First-principles data

Compound & Space group & Theory & Result \\
\hline
cubic LaPdF$_{6}$ & Fm-3m & r2SCAN & mean atoms-in-molecules (AIM) charge on La 2.40 e; mean atoms-in-molecules (AIM) charge on Pd 1.70 e; mean atoms-in-molecules (AIM) charge on F -0.68 e \\
hexagonal Ti$_{3}$Pd$_{2}$In$_{3}$ & P-62m & r2SCAN & mean atoms-in-molecules (AIM) charge on Ti 1.28 e; mean atoms-in-molecules (AIM) charge on Pd -1.38 e; mean atoms-in-molecules (AIM) charge on In -0.36 e \\
hexagonal Cu & P6/mmm & r2SCAN & mean atoms-in-molecules (AIM) charge on Cu 0.00 e \\
FeNi12Ga3 & P4/mmm & r2SCAN & mean atoms-in-molecules (AIM) charge on Fe 0.54 e; mean atoms-in-molecules (AIM) charge on Ni -0.16 e; mean atoms-in-molecules (AIM) charge on Ga 0.45 e \\
orthorhombic Rb$_{7}$CuAu$_{4}$O$_{2}$ & Immm & r2SCAN & mean atoms-in-molecules (AIM) charge on Rb 0.78 e; mean atoms-in-molecules (AIM) charge on Cu 0.38 e; mean atoms-in-molecules (AIM) charge on Au -0.80 e; mean atoms-in-molecules (AIM) charge on O -1.33 e \\
Ba3Sr2Ag2 & C2/m & r2SCAN & mean atoms-in-molecules (AIM) charge on Ba 0.81 e; mean atoms-in-molecules (AIM) charge on Sr 0.62 e; mean atoms-in-molecules (AIM) charge on Ag -1.84 e \\
triclinic C$_{17}$H$_{12}$N$_{2}$O$_{4}$ & P-1 & r2SCAN+rVV10 & mean atoms-in-molecules (AIM) charge on C 0.20 e; mean atoms-in-molecules (AIM) charge on H 0.08 e; mean atoms-in-molecules (AIM) charge on O -0.84 e; mean atoms-in-molecules (AIM) charge on N -0.46 e \\
trigonal Pu$_{2}$O$_{2}$S & P-3m1 & r2SCAN & mean atoms-in-molecules (AIM) charge on Pu 2.01 e; mean atoms-in-molecules (AIM) charge on O -1.34 e; mean atoms-in-molecules (AIM) charge on S -1.33 e \\
Cs2PdI2Br4 & I4/mmm & r2SCAN+rVV10 & mean atoms-in-molecules (AIM) charge on Cs 0.85 e; mean atoms-in-molecules (AIM) charge on Pd 0.48 e; mean atoms-in-molecules (AIM) charge on I -0.12 e; mean atoms-in-molecules (AIM) charge on Br -0.49 e \\
orthorhombic Co$_{5}$NiAl$_{6}$ & Cmmm & r2SCAN & mean atoms-in-molecules (AIM) charge on Co -2.02 e; mean atoms-in-molecules (AIM) charge on Ni -1.83 e; mean atoms-in-molecules (AIM) charge on Al 1.99 e \\
monoclinic Sn$_{4}$SbTe$_{2}$Se & P2/m & r2SCAN+rVV10 & mean atoms-in-molecules (AIM) charge on Sn 0.66 e; mean atoms-in-molecules (AIM) charge on Sb -0.51 e; mean atoms-in-molecules (AIM) charge on Te -0.63 e; mean atoms-in-molecules (AIM) charge on Se -0.88 e \\
orthorhombic Ag$_{2}$O(SeO$_{4}$) & Pnnm & r2SCAN & mean atoms-in-molecules (AIM) charge on Ag 1.06 e; mean atoms-in-molecules (AIM) charge on Se 2.93 e; mean atoms-in-molecules (AIM) charge on O -1.01 e \\
Ti3FeIr2GaAl2 & Amm2 & r2SCAN & mean atoms-in-molecules (AIM) charge on Ti 1.43 e; mean atoms-in-molecules (AIM) charge on Fe -1.91 e; mean atoms-in-molecules (AIM) charge on Ir -2.56 e; mean atoms-in-molecules (AIM) charge on Ga -0.19 e; mean atoms-in-molecules (AIM) charge on Al 1.47 e \\
tetragonal SrPtAl$_{2}$Ge & I4mm & r2SCAN & mean atoms-in-molecules (AIM) charge on Sr 1.38 e; mean atoms-in-molecules (AIM) charge on Pt -3.00 e; mean atoms-in-molecules (AIM) charge on Al 1.72 e; mean atoms-in-molecules (AIM) charge on Ge -1.82 e \\
orthorhombic ScMgPt$_{2}$ & Cmmm & r2SCAN & mean atoms-in-molecules (AIM) charge on Sc 1.67 e; mean atoms-in-molecules (AIM) charge on Mg 1.62 e; mean atoms-in-molecules (AIM) charge on Pt -1.65 e \\
Y4MgCu3 & Pmmm & r2SCAN & mean atoms-in-molecules (AIM) charge on Y 1.37 e; mean atoms-in-molecules (AIM) charge on Mg -0.11 e; mean atoms-in-molecules (AIM) charge on Cu -1.79 e \\
tetragonal LaAcNb$_{2}$O$_{8}$ & I-4 & r2SCAN & mean atoms-in-molecules (AIM) charge on La 2.26 e; mean atoms-in-molecules (AIM) charge on Ac 2.37 e; mean atoms-in-molecules (AIM) charge on Nb 2.74 e; mean atoms-in-molecules (AIM) charge on O -1.27 e \\
Na3UF7 & Cm & r2SCAN+U & mean atoms-in-molecules (AIM) charge on Na 0.91 e; mean atoms-in-molecules (AIM) charge on U 2.86 e; mean atoms-in-molecules (AIM) charge on F -0.80 e \\
hexagonal Hf$_{3}$Ir$_{2}$Sn$_{3}$ & P-62m & r2SCAN & mean atoms-in-molecules (AIM) charge on Hf 1.61 e; mean atoms-in-molecules (AIM) charge on Ir -1.81 e; mean atoms-in-molecules (AIM) charge on Sn -0.40 e \\
Pb3FeF9·H2O & P-1 & r2SCAN+U & mean atoms-in-molecules (AIM) charge on Pb 1.63 e; mean atoms-in-molecules (AIM) charge on Fe 2.13 e; mean atoms-in-molecules (AIM) charge on O -1.24 e; mean atoms-in-molecules (AIM) charge on H 0.64 e; mean atoms-in-molecules (AIM) charge on F -0.78 e \\
rhombohedral LaCu$_{2}$Ag & R-3m & r2SCAN & mean atoms-in-molecules (AIM) charge on La 1.45 e; mean atoms-in-molecules (AIM) charge on Cu -0.46 e; mean atoms-in-molecules (AIM) charge on Ag -0.53 e \\
tetragonal BaSr$_{4}$Te$_{5}$ & I4/mmm & r2SCAN+rVV10 & mean atoms-in-molecules (AIM) charge on Ba 1.38 e; mean atoms-in-molecules (AIM) charge on Sr 1.49 e; mean atoms-in-molecules (AIM) charge on Te -1.47 e \\
orthorhombic ScHfZr$_{14}$ & Amm2 & r2SCAN & mean atoms-in-molecules (AIM) charge on Sc 0.98 e; mean atoms-in-molecules (AIM) charge on Hf 0.05 e; mean atoms-in-molecules (AIM) charge on Zr -0.07 e \\
L12 ScAl3 & Pm-3m & r2SCAN & mean atoms-in-molecules (AIM) charge on Sc 1.26 e; mean atoms-in-molecules (AIM) charge on Al -0.42 e \\